Task: estimate the DFT (r2SCAN) result for Fe3Ni [Immm].
Answer: mean Bader atomic volume of iron 11.3 Å^3 and mean Bader atomic volume of nickel 12.3 Å^3

Q: What does r2SCAN+rVV10 give for Pt(NH3)2Cl2 [P-1]?
A: The mean Bader atomic volume of platinum is 19.5 Å^3, the mean Bader atomic volume of nitrogen is 13.3 Å^3, the mean Bader atomic volume of hydrogen is 3.3 Å^3 and the mean Bader atomic volume of chlorine is 29.2 Å^3.

Q: What does DFT (r2SCAN) give for rhombohedral Sr3TbRhO6 [R-3c]?
A: The mean Bader atomic volume of strontium is 16.2 Å^3, the mean Bader atomic volume of terbium is 14.4 Å^3, the mean Bader atomic volume of rhodium is 11.5 Å^3 and the mean Bader atomic volume of oxygen is 13.7 Å^3.

Q: What does DFT (r2SCAN) give for Hf2Ag3In2 [C2/m]?
A: The mean Bader atomic volume of hafnium is 18.8 Å^3, the mean Bader atomic volume of silver is 19.2 Å^3 and the mean Bader atomic volume of indium is 21.5 Å^3.

Task: estimate the DFT (r2SCAN) result for Sb2(PO4)3 [R-3].
Answer: mean Bader atomic volume of antimony 10.3 Å^3, mean Bader atomic volume of phosphorus 2.8 Å^3 and mean Bader atomic volume of oxygen 16.1 Å^3

Q: What does DFT (r2SCAN) give for tetragonal Y12ScIn3 [P4/mmm]?
A: The mean Bader atomic volume of yttrium is 25.2 Å^3, the mean Bader atomic volume of scandium is 31.4 Å^3 and the mean Bader atomic volume of indium is 44.5 Å^3.

Q: What does r2SCAN+U give for orthorhombic Mg14FeCrO16 [Pmmm]?
A: The mean Bader atomic volume of magnesium is 4.5 Å^3, the mean Bader atomic volume of iron is 8.9 Å^3, the mean Bader atomic volume of chromium is 9.3 Å^3 and the mean Bader atomic volume of oxygen is 13.9 Å^3.

Task: estimate the DFT (r2SCAN) result for hexagonal Hf6FeBi2 [P-62m].
Answer: mean Bader atomic volume of hafnium 18.4 Å^3, mean Bader atomic volume of iron 20.9 Å^3 and mean Bader atomic volume of bismuth 30.9 Å^3

Q: What does DFT (r2SCAN) give for V4AuGeC2 [P-6m2]?
A: The mean Bader atomic volume of vanadium is 9.0 Å^3, the mean Bader atomic volume of gold is 21.0 Å^3, the mean Bader atomic volume of germanium is 18.2 Å^3 and the mean Bader atomic volume of carbon is 10.7 Å^3.

Q: What does r2SCAN+rVV10 give for monoclinic iodine(I) chloride (ICl) [P2_1/c]?
A: The mean Bader atomic volume of iodine is 37.0 Å^3 and the mean Bader atomic volume of chlorine is 29.7 Å^3.

Task: estimate the DFT (r2SCAN) result for monoclinic HfZrTiNi2Pd2As4 [Pm].
Answer: mean Bader atomic volume of hafnium 13.8 Å^3, mean Bader atomic volume of zirconium 13.6 Å^3, mean Bader atomic volume of titanium 10.3 Å^3, mean Bader atomic volume of nickel 13.2 Å^3, mean Bader atomic volume of palladium 17.6 Å^3 and mean Bader atomic volume of arsenic 20.4 Å^3

Q: What does DFT (r2SCAN) give for Sr2RuPtIn4 [Amm2]?
A: The mean Bader atomic volume of strontium is 19.7 Å^3, the mean Bader atomic volume of ruthenium is 25.0 Å^3, the mean Bader atomic volume of platinum is 28.0 Å^3 and the mean Bader atomic volume of indium is 26.0 Å^3.